DFT results

Bi atom adsorbed on the surface of a freestanding 1T-ZrS2 monolayer by HSE06 (remark: such sites, shapes and spins missed their lab check) => net Bader charge of Bi in the +1 charge state 0.77 e, μ_spin, net, at charge 0 1 μ_B, d_NN(Bi–S), q = 0 2.53 Å, height of the Bi atom above the outermost atomic plane (q = 0) 1.97 Å, net Bader charge of Bi in the 0 charge state 0.43 e, μ_spin, net, at charge -1 0.0 μ_B
β-Si3N4 (P63/m, No. 176), interstitial Li atom (Li_i), charge +1 by GGA-PBEsol (remark: rough, as an atom is too loosely held to be harmonic) => Li–N bond-stretching force constant (6 nearest N neighbours) -0.8 eV/Å²
amorphous oxide with a metal composition of In:Ga:Zn = 2:2:1, In atom (with a share of the trapped electrons; neighbours O at 2.11, 2.13 and 2.18 Å; nearest metal In at 2.87 Å; 6.32 Å from the defect) at interstitial H (charge -1; as a hydroxyl; nearest metals Ga at 2.6 Å, In at 2.6 Å, Ga at 2.6 Å, In at 2.7 Å and Ga at 3.1 Å) by r²SCAN (remark: such values missed their lab check, which had only other elements; a learned potential made the glass; it may ionize in a larger cell; metals trap two of the electrons, and in HSE06 such forms are almost never as stable as charge +1) => QCC C_Q for In-115 -284 MHz, quadrupole asymmetry parameter η 0.12
Al-Sc compound Al3Sc (Pm-3m, No. 221), suspended (100)-oriented film, 1.84 nm in thickness,, 9 atomic layers, both faces Al-terminated, 300 K, current along [011] by RPBE on rescaled r2SCAN geometries (remark: not checked against measurements) => ballistic conductance divided by width (G_b/W) 11.4 G₀/nm, ballistic electrical conductance divided by cross-section area 0.475 ×10¹⁵ S/m², ballistic conductance per unit area relative to bulk 0.846, conductivity ratio σ/σ_bulk assuming equal, constant relaxation times 0.871
aqueous conversion of [Si(C4H5O6)(OH)3] (tetrahedral, singlet, ligand bound by 1 alcohol O, protonated at alcohol O and carboxyl O ×2) to [Si(C4H4O6)(OH)2] (tetrahedral, singlet, ligand bound by 2 alcohol O, protonated at carboxyl O ×2), balanced by liquid water; ligand, in any protonation state: L-tartrate by r2SCAN-D4/SMD//B3LYP-D4 with no outer waters (remark: not checked against measurements) => change in standard Gibbs free energy at 25 °C 11.9 kJ/mol
reactant complex of the gas-phase reaction Si(CH3)2(N(CH3)2)2 + HOSiH2OSiH2OH → Si(CH3)2(N(CH3)2)(OSiH2OSiH2OH) + HN(CH3)2, singlet; second reactant: a molecular model of a pair of neighbouring silanols; surface modeled: silica by r2SCAN-D4//ωB97X-D3(BJ) (remark: not checked against measurements) => enthalpy at 298 K with respect to the infinitely separated reactants -66.9 kJ/mol
monoclinic HfO2 (P21/c, No. 14), Fe substitutional on Hf (Fe_Hf), net spin 5 μB at charge +1 and 4 μB at charge 0 by r²SCAN (remark: the spin is unsure; one charge would lose its carrier to a band; such energies were too low in their lab check) => vertical PL energy, conduction band electron captured by the defect at q = +1 3.69 eV
OH adsorbed on hydroxylated β-Ga2O3(010), with 5.8 terminal OH and 5.8 bridging OH per nm², coverage 0.73 per nm², intact by r2SCAN+rVV10 => net QTAIM charge of the adsorbate -0.21 e, change in vacuum level on adsorption 0.07 eV, unsigned net spin moment of the adsorbate by Hirshfeld population analysis 0.67 μ_B
amorphous oxide with a metal composition of In:Ga:Zn = 4:2:3, O atom (bonded to 1 In and 1 Ga; to 1 In, 1 Ga and 1 Zn without the defect; 2.29 Å from the defect) at an O vacancy (charge +2; the missing O was bonded to 2 In, 1 Ga and 1 Zn; nearest metals In at 2.0 Å, Zn at 2.3 Å, Ga at 2.3 Å, In at 2.7 Å and In at 3.4 Å) by LAK on r2SCAN geometries (remark: such values missed their lab check; a learned potential made the glass; the structure isn't a minimum in HSE06) => ¹⁷O quadrupole coupling constant (C_Q) 5.71 MHz
Al2O3 on arsenic-terminated (001) GaAs, As atom (bonded to 2 Al at 2.42 to 2.47 Å and 2 Ga at 2.55 to 2.56 Å; 0.7 Å into the GaAs from the interface) in a stack by PBEsol ΔSCF on HSE06 geometries (remark: atoms' shifts narrowly missed their lab check; one small model of the interface) => As 3d binding energy shift relative to the average inside the GaAs layer 0.24 eV, initial-state contribution to the As 3d core-level shift relative to the mean line inside the GaAs 0.01 eV, screening contribution to the As 3d binding energy shift relative to the average in the GaAs interior 0.23 eV
Ta(CH3)Cl2 on Al-terminated Al3Ta(110) by rev-vdW-DF2 => longest Ta-Cl bond length in the adsorbate 2.55 Å
product-side complex on the gas-phase ligand-exchange pathway from CrO2Cl2 + Zn(C2H5)2 to CrO2(C2H5)Cl + Zn(C2H5)Cl, singlet by r2SCAN-D4//ωB97X-D3(BJ) (remark: not checked against measurements) => enthalpy at 298 K with respect to the infinitely separated reactants -129.2 kJ/mol
3C-SiC (F-43m, No. 216), Zn substitutional on C (Zn_C), charge +4, Zn relaxed off the site, like an interstitial beside a vacancy by r²SCAN => on-site IFC of Zn (softest axis) 7.6 eV/Å², middle eigenvalue of the on-site force-constant matrix of Zn 14.8 eV/Å², on-site IFC of Zn (stiffest axis) 14.8 eV/Å²
gaseous AlH3(NMe3), name: trihydrido(trimethylamine)aluminium by r2SCAN-D4//ωB97X-D3(BJ) (remark: not checked against measurements) => IE_v 9.38 eV, adiabatic ionisation energy 8.40 eV
SiC (polytype 3C, space group F-43m, dopant N, C-site dopant occupancy 6.25%, concentration 3.0×10²¹ cm⁻³), periodic array of neutral dopants, at the undoped r2SCAN lattice, no spin-orbit coupling by LAK on r2SCAN geometries (remark: not checked against measurements) => shift with doping of the lowest-lying state of the split conduction band minimum (CBM) -0.401 eV, spectral weight of the lowest level of the split conduction band edge 32 %, change in energy on doping of the second-lowest level arising from the conduction band edge splitting -0.062 eV, spectral weight (split conduction band edge, 2nd-lowest level) 67 %
amorphous InGaZnO4 quenched at 3 K/ps, O atom (bonded to 1 In and 2 Ga; 2.90 Å from the defect) at interstitial H (charge +1; as a hydroxyl; nearest metals In at 2.5 Å, In at 2.7 Å, In at 2.7 Å, Zn at 2.7 Å and Ga at 2.7 Å) by LAK on r2SCAN geometries (remark: such values missed their lab check; a learned potential made the glass) => ¹⁷O quadrupole coupling constant (C_Q) 4.48 MHz
monolayer H-WSTe (Te-W-S from bottom to top) on monolayer MoSe2 with AbA CaC stacking, sites lettered from the bottom, anions in capitals, strained to a common lattice by optB86b-vdW (remark: not checked against measurements) => calculated band gap 0.68 eV
Y-Zn compound YZn12 (I4/mmm, No. 139), r2SCAN structure by r²SCAN => average Fermi velocity 11.2 ×10⁵ m/s
GaSb (F-43m), coherent twin boundary on (111), a rotation twin, with 10×10²⁰ free electrons per cm³ by HSE06 on r2SCAN geometries (remark: not checked against measurements; the cell has little or no gap) => fault energy per unit area 13.3 mJ/m²
single Ru atom adsorbed at a close-packed step of Mo(110) by transition-state theory on r2SCAN+rVV10 (remark: this method missed its lab check on barriers; the slab's magnetism may be an artefact) => step-down hop rate per path at 25 °C 6.2e-11 s⁻¹, step-down hop rate per path at 100 °C 2.2e-06 s⁻¹, step-down hop rate per path at 250 °C 0.32 s⁻¹, step-down hop rate per path at 400 °C 240 s⁻¹
aqueous [MoF3(H2O)3] complex, octahedral, quartet by ωB97M-V/SMD//B3LYP-D4 with no outer waters => smallest Wiberg bond order among the Mo–F bonds 0.51, maximum Mo–F Wiberg bond index 0.52, WBI(Mo–OH₂) 0.28
bare (110)-oriented tungsten surface, ordered monolayer of the phosphonic acid C4H11O3P (R-PO(OH)2 → RPO3H* + ½ H2, R = butyl), 4.04 molecules per nm², 2 per cell by rev-vdW-DF2 (remark: not checked against measurements) => monolayer formation energy per molecule from the uncoated substrate and the vapor (negative values favorable) -2.98 eV, ΔE_rxn per unit area (vs uncoated surface + gas, negative if exothermic) -12.0 eV/nm², work function Φ of the uncoated substrate 5.07 eV
dissociation of adsorbed CCN to adsorbed CN and C on the Si termination of IrSi(011) (cell with b < a < c) by harmonic transition-state theory on optB88-vdW//rev-vdW-DF2 (remark: the same calculation in rev-vdW-DF2 missed its lab check on barriers) => 200 °C forward rate constant, log10(k/s⁻¹) -4.0, 300 °C forward rate constant, log10(k/s⁻¹) -1.0, 400 °C forward rate constant, log10(k/s⁻¹) 1.0, log₁₀(k_−1/s⁻¹), reverse step, per site with θ = 1 for each reacting adsorbate, T = 300 °C 5.3
reaction TiBr4(g) + 4 SiH3N(CH3)2(g) → TiSi2(s) + 4 CH3NCH2(g) + 2 SiBr2(g) + 8 H2(g) by r2SCAN+rVV10//rev-vdW-DF2 (remark: this method missed its lab check, putting depositions too far uphill) => ZPE-uncorrected reaction energy (electronic energies only) 9.79 eV, reaction free energy at 200 °C with each gas at 1 bar 3.31 eV, reaction free energy at 300 °C with each gas at 1 bar 2.18 eV, reaction free energy at 400 °C with each gas at 1 bar 1.03 eV
amorphous oxide of Ga and Zn in the atomic ratio 5:1, Ga atom (neighbours O at 1.86, 1.87 and 1.91 Å; H at 2.18 Å; nearest metal Ga at 3.07 Å; 1.7 Å from the defect) with the most spin in its sphere at an O vacancy holding one H (charge 0; as H on metal; the missing O was bonded to 3 Ga; nearest metals Ga at 1.7 Å, Ga at 1.8 Å, Ga at 2.0 Å, Ga at 3.2 Å and Ga at 3.5 Å) by LAK on r2SCAN geometries (remark: a learned potential made the glass; this form is never the stable one in HSE06) => s-like net spin within the atom's PAW radius 0.120 electrons, n_p↑ − n_p↓ within the atomic PAW sphere 0.089 electrons, spin-up minus spin-down d occupation in the atom's PAW sphere 0.005 electrons
mixed Cl/F-terminated Si(100)-(2×1), made from the one-Cl-per-dimer-atom surface by replacing 6.8 Cl per nm² with F, 1.18 nm² cell by r2SCAN+rVV10 (remark: this method missed its lab check on level shifts) => vacuum potential energy step change from the unmodified surface, relative to the deep-slab potential 0.53 eV
the gas-phase reaction SiF3CH3 → SiF3CH2 + H by a collision-limit estimate on PBE0-D3(BJ) with Lindemann falloff (remark: not checked against measurements) => upper bound on the rate constant as log10(k/s⁻¹), 300 °C, 100 Pa N2 -20.6
hydroxylated wurtzite ZnO(0001), with 5.6 bridging OH per nm², surface O atom (bonded to H and 2 Zn; donating an H bond to O; 0.1 Å above the adsorbate-free surface's top heavy atom) beside the adsorbed product of the step O-H* + Hf(NMe2)4 → O-Hf(NMe2)3* + HNMe2, coverage 0.92 per nm² by HSE06 ΔSCF on r2SCAN+rVV10 geometries (remark: its lab check passed, but had no case like this; the slab has an unscreened polarization field; the slab's own field lowers the top's lines by roughly 0.2 eV against the substrate's; the product may have lower forms) => O 1s binding energy (referenced to the vacuum level of the adsorbate-free surface, calibrated to one measured line) 533.60 eV, O 1s binding energy shift relative to the substrate peak 0.49 eV
Sc in place of Ga paired with a vacancy of N at the 180° domain wall on (21-30) in wurtzite GaN, an IDB* with a kink every 2½ cells, whose step moves those kinks, charge +1, defect at (0.333, 0.667, 0) and (-0.333, 0.333, 0) of the non-polar parent's cell, one defect per 87 Å² of wall by LDA on r2SCAN+rVV10 geometries (remark: not checked against measurements; uncorrected for its images' field, which can attract the wall) => energy of attraction between the defect and the domain wall (negative if they repel) 0.486 eV, unsigned energy difference of the defect between the two domains 0.000 eV
decomposition of surface-bound CH3N(CH3)CH2C(CH3)(O)O to surface-bound CH3N(CH3)CH2C(CH3)O and oxygen adatom on Cu(111) by rev-vdW-DF2 (remark: this method missed its lab check; the top lies below the separated reactants or products) => forward barrier E_a,fwd, referenced to the adsorbed reactant 0.31 eV
aqueous equilibrium [TaO(OH)4(H2O)]⁻ + C4H6O6 ⇌ [Ta(C4H3O6)(OH)3]⁻ + 3 H2O, ligand, in any protonation state: L-tartrate by ωB97M-V/SMD//B3LYP-D4 with 12 explicit outer waters plus a DLPNO-CCSD(T) correction found without them (remark: not checked against measurements, and ωB97M-V/SMD's mean absolute error on binding constants is 1.8 log units) => log K at 25 °C 12.0
amorphous oxide with a metal composition of In:Ga:Zn = 1:1:4, O atom (bonded to 1 Ga and 2 Zn; 1.95 Å from the defect) at an O vacancy holding two H (charge +2; as one H on metal and a hydroxyl; the missing O was bonded to 1 In and 3 Zn; nearest metals Zn at 1.9 Å, Zn at 2.0 Å, Zn at 2.4 Å, In at 2.6 Å and Ga at 3.1 Å) by HSE06 on r2SCAN geometries (remark: such values missed their lab check; a learned potential made the glass) => ¹⁷O quadrupole coupling constant (C_Q) -3.71 MHz